At the r2SCAN-D4//ωB97X-D3(BJ) level, the gas-phase proton-transfer reaction Ga(CH3)(OH)2 + H2O → Ga(OH)3 + CH4 shows a reaction enthalpy ΔH_r (298 K) of -61.0 kJ/mol. At the r2SCAN-D4//ωB97X-D3(BJ) level, the protolysis reaction CH3OH + Si(CH3)2(N(CH3)2)(OCH3) → CH4 + Si(CH3)(N(CH3)2)(OCH3)2 in the gas phase shows a reaction enthalpy ΔH_r (298 K) of -122.5 kJ/mol. At the CCSD(T)//ωB97X-D3(BJ) level, the gas-phase ligand exchange SiH(OCH3)3 + BH3 → SiH2(OCH3)2 + BH2OCH3 (remark: not checked against measurements) shows a reaction enthalpy ΔH_r (298 K) of -33.2 kJ/mol. At the CCSD(T)//ωB97X-D3(BJ) level, gas-phase ligand exchange between GaH2(C2H5) and SiH4 to form GaH3 and SiH3CH2CH3 (remark: not checked against measurements) shows a reaction enthalpy ΔH_r (298 K) of -5.6 kJ/mol. According to ωB97M-V//ωB97X-D3(BJ), the homogeneous gas reaction in which IrH(CO)3 oxidatively adds CH3CH2I to afford IrH(C2H5)I(CO)3 (remark: this method missed its lab check on transition metals' reaction enthalpies) has a reaction enthalpy ΔH_r (298 K) of -118.9 kJ/mol, a ΔG_rxn (100 °C, 1 bar) of -49.4 kJ/mol, a ΔG_rxn (200 °C, 1 bar) of -29.8 kJ/mol, a ΔG_rxn (300 °C, 1 bar) of -10.2 kJ/mol and a ΔG_rxn (400 °C, 1 bar) of 9.4 kJ/mol. At the PW6B95-D3(BJ)//ωB97X-D3(BJ) level, the gas-phase silylation Cu(hfac)(cod) + SiH4 → Cu(SiH3)(cod) + Hhfac (Hhfac: hexafluoroacetylacetone (enol), cod: 1,5-cyclooctadiene, hfac: hexafluoroacetylacetonate) (remark: not checked against measurements) shows a reaction enthalpy ΔH_r (298 K) of 141.6 kJ/mol. According to r2SCAN-D4//ωB97X-D3(BJ), the homogeneous gas reaction in which RhCl3 oxidatively adds CH4 to afford RhH(CH3)Cl3 (remark: the same calculation in ωB97M-V missed its lab check on transition metals' reaction enthalpies; a ground state's spin is unsure; a species has a lower, rearranged form; a species is a high-lying triplet, not what would really form) has a reaction enthalpy ΔH_r (298 K) of 40.0 kJ/mol. At the r2SCAN-D4//ωB97X-D3(BJ) level, the homogeneous gas reaction in which Ru(CO)4 oxidatively adds H2S to afford RuH(SH)(CO)4 (remark: the same calculation in ωB97M-V missed its lab check on transition metals' reaction enthalpies) shows a reaction enthalpy ΔH_r (298 K) of -113.1 kJ/mol. According to PW6B95-D3(BJ)//ωB97X-D3(BJ), the vapor-phase conversion of YCl3 and CH3 into YCl2 and CH3Cl by an abstraction mechanism (remark: the same calculation in ωB97M-V missed its lab check on transition metals' reaction enthalpies) has a reaction enthalpy ΔH_r (298 K) of 154.1 kJ/mol. According to r2SCAN-D4//ωB97X-D3(BJ), the homogeneous gas reaction in which MoBr4 oxidatively adds CH3OH to afford MoH(CH3O)Br4 (remark: the same calculation in ωB97M-V missed its lab check on transition metals' reaction enthalpies) has a reaction enthalpy ΔH_r (298 K) of 69.6 kJ/mol. According to r2SCAN-D4//ωB97X-D3(BJ), the gas-phase proton-transfer reaction AlH(CH3)2 + PH3 → Al(CH3)2(PH2) + H2 has a reaction enthalpy ΔH_r (298 K) of -44.4 kJ/mol. According to ωB97M-V//ωB97X-D3(BJ), the gas-phase protolysis WO2Cl2 + CH3CH(CH3)OH → WO2(CH3CH(CH3)O)Cl + HCl (remark: this method missed its lab check on transition metals' reaction enthalpies) has a reaction enthalpy ΔH_r (298 K) of -12.0 kJ/mol, a ΔG_rxn (100 °C, 1 bar) of -1.3 kJ/mol, a ΔG_rxn (200 °C, 1 bar) of 2.3 kJ/mol, a ΔG_rxn (300 °C, 1 bar) of 5.8 kJ/mol and a ΔG_rxn (400 °C, 1 bar) of 9.4 kJ/mol. At the r2SCAN-D4//ωB97X-D3(BJ) level, the gas-phase protolysis MoH2Cp2 + HN(CH3)2 → MoH(N(CH3)2)Cp2 + H2 (remark: the same calculation in ωB97M-V missed its lab check on transition metals' reaction enthalpies) shows a reaction enthalpy ΔH_r (298 K) of 41.8 kJ/mol. At the PW6B95-D3(BJ)//ωB97X-D3(BJ) level, the vapor-phase conversion of TaF5 to Ta(CH3C(O)O)F4 by protonolysis with CH3C(O)OH (byproduct HF) (remark: the same calculation in ωB97M-V missed its lab check on transition metals' reaction enthalpies) shows a reaction enthalpy ΔH_r (298 K) of -15.4 kJ/mol. According to PW6B95-D3(BJ)//ωB97X-D3(BJ), the gas-phase proton-transfer reaction WH2Cl4 + H2 → WH3Cl3 + HCl (remark: the same calculation in ωB97M-V missed its lab check on transition metals' reaction enthalpies) has a reaction enthalpy ΔH_r (298 K) of 36.8 kJ/mol. At the r2SCAN-D4//ωB97X-D3(BJ) level, gas-phase ligand exchange between Sn(C2H5)Cl and Zn(C2H5)2 to form Sn(C2H5)2 and Zn(C2H5)Cl (remark: not checked against measurements) shows a reaction enthalpy ΔH_r (298 K) of 0.8 kJ/mol.